{"compound": "surface dissociation step CH3CH(CH3)CH3* + * → CH3C(CH3)CH3* + H* on Al/Ru-terminated RuAl(110)", "method": "RPBE//rev-vdW-DF2", "remark": "the reactant is unbound in this method, so this means little", "activation barrier from the adsorbed reactant [eV]": 1.21}
{"compound": "SiH2I2* scission to SiHI2* + H* on Si-terminated PtSi (011) (axis convention b < a < c) precovered by 15.8 Si nm⁻²", "system": "1.58 nm² cell", "method": "r2SCAN+rVV10//rev-vdW-DF2", "remark": "the same calculation in rev-vdW-DF2 missed its lab check on clean surfaces' barriers; the search may have missed a lower arrangement of the layer", "activation barrier from the adsorbed reactant [eV]": 0.52, "energy of the transition state relative to the gas-phase reactant [eV]": -0.11}
{"compound": "surface dissociation step CH3C(CH2)NCCHN* + * → CH3C(CH)NCCHN* + H* on Co/Si-terminated CoSi2(110)", "method": "optB88-vdW//rev-vdW-DF2", "remark": "the same calculation in rev-vdW-DF2 missed its lab check", "activation barrier from the adsorbed reactant [eV]": 0.36}
{"compound": "elementary step CH2CHCH* + * → CHCHCH* + H* on Ir(100)", "method": "rev-vdW-DF2", "remark": "this method missed its lab check", "activation barrier from the adsorbed reactant [eV]": 0.08}
{"compound": "the reaction CHCCHCCHO* → CHCCHCCO* + H* on Rh(100)", "method": "RPBE//rev-vdW-DF2", "activation barrier from the adsorbed reactant [eV]": 0.60}
{"compound": "SiH3CH3(a) → SiH2CH3(a) + H(a) on Si-terminated NbSi2(10-12) predosed to a coverage of 16.3 F atoms/nm²", "system": "1.53 nm² cell", "method": "optB88-vdW//rev-vdW-DF2", "remark": "the same calculation in rev-vdW-DF2 missed its lab check on clean surfaces' barriers; the surface itself rearranges; it may split as it lands; the layer has a lower arrangement that the search missed; the layer rearranges into a higher form than its reference, and a lower one may exist; may include a further rebuilding of the surface", "activation barrier from the adsorbed reactant [eV]": 1.65}
{"compound": "the reaction N2O* → N2* + O* on Mo(110) precovered with 1.7 C6H6 per nm²", "system": "1.75 nm² cell", "method": "optB88-vdW//rev-vdW-DF2", "remark": "the same calculation in rev-vdW-DF2 missed its lab check on clean surfaces' barriers; an adsorbed state may be short-lived; it may split as it lands", "activation barrier from the adsorbed reactant [eV]": 0.01}
{"compound": "reaction Si2H6* → SiH3SiH2* + H* on Si-terminated MnP-type RhSi(011) (axes b < a < c) precovered with 4.4 PF3 per nm²", "system": "1.58 nm² cell", "method": "rev-vdW-DF2", "remark": "this method missed its lab check on clean surfaces' barriers; an adsorbed state may be short-lived", "activation barrier from the adsorbed reactant [eV]": 0.12, "reverse activation barrier from the separately adsorbed products [eV]": 0.47}